{"compound": "dibarium nitride (Ba2N)", "space_group": "R-3m, no. 166", "system": "(10-11) surface plane, 6.7 Å slab", "method": "GGA-PBEsol", "work function [eV]": 2.16}
{"compound": "In5Ga2As2Sb5", "space_group": "R3m, no. 160", "method": "r2SCAN+SOC", "density of states within about 0.4 eV of the Fermi level [states/eV per atom]": 0.038}
{"compound": "AgSnMnTe3", "system": "(001)-oriented slab, thickness: approx. 9 Å, indexing: ordered cell", "method": "MS-B86bl", "magnetic moment [μB per atom]": 0.67}
{"compound": "ScPd4ZnIn2", "space_group": "Immm", "method": "MS1", "remark": "doubtful: it includes the strain energy of another functional's geometry", "formation energy [eV per atom]": -0.69}
{"compound": "LaYBi", "space_group": "P4/nmm, no. 129", "method": "HSE", "density of states within about 0.4 eV of the Fermi level [states/eV per atom]": 0.662, "shear modulus (Hill average) [GPa]": 34.52, "Young's modulus (Hill average) [GPa]": 85.75, "elastic constant C11 [GPa]": 89.23, "elastic constant C12 [GPa]": 48.28, "elastic constant C13 [GPa]": 24.50}
{"compound": "TaV2Ru", "space_group": "F-43m, no. 216", "system": "neutral vanadium monovacancy (v_V) (next to 4 Ru and 4 V), 32-atom supercell, referenced to the pure elements", "method": "MACE-MPA-0 (machine-learned potential)", "formation energy [eV]": 3.00}
{"compound": "Fe2Se2S", "space_group": "C2, no. 5", "method": "PBEsol+DMFT", "calculated band gap [eV]": 0.00}
{"compound": "Ti4MnCu", "space_group": "P4/mmm, no. 123", "method": "PBEsol+DMFT", "largest lasting moment of a d shell in the paramagnet [μB]": 0.409, "largest instantaneous moment of a d shell [μB]": 1.868}
{"compound": "ordered In0.5Al0.5Sb", "space_group": "R3m, no. 160", "method": "GGA-PBEsol", "volume [Å³ per atom]": 31.9}
{"compound": "K2MgH3F", "space_group": "Immm, no. 71", "method": "PET-MAD-S 1.6 (machine-learned potential)", "lowest optical phonon at the zone centre (negative if imaginary) [cm⁻¹]": 118.3}
{"compound": "In3NAsSb (0 1 0) surface", "space_group": "Cm, no. 8", "system": "6.1 Å slab", "method": "PET-OMat-S (machine-learned potential)", "surface energy [J/m²]": 0.43}
{"compound": "W2RuSe4", "space_group": "P-1, no. 2", "method": "HSE", "lattice constant a [Å]": 6.666, "lattice constant b [Å]": 6.673, "lattice constant c [Å]": 6.830, "density [g/cm³]": 8.627, "mean distance to the nearest neighbour [Å]": 2.494, "shortest distance between two atoms [Å]": 2.467}
{"compound": "PtAg5 (10-10) surface", "space_group": "P-62m, no. 189", "system": "8.5 Å slab", "method": "r2SCAN+SOC", "density of states within about 0.2 eV of the Fermi level [states/eV per atom]": 0.291}
{"compound": "Y4AlCl5 (0 1 0) surface", "space_group": "C2/m, no. 12", "system": "7.5 Å slab", "method": "r2SCAN+D3(BJ)-ATM", "electron affinity [eV]": 2.84}
{"compound": "Ca6Pd2Ge", "space_group": "P31m", "system": "Ag substituting for Pd, 1 in 6", "method": "HSEsol", "density of states within about 0.4 eV of the Fermi level [states/eV per atom]": 0.461}
{"compound": "V11Cr (0 1 0) surface", "space_group": "Cmmm, no. 65", "system": "6.3 Å slab", "method": "HSEsol", "calculated band gap [eV]": 0.00}